Al2BiP (I-42d, tetragonal); hybrid DFT (HSE06); theoretical band gap: 1.4 eV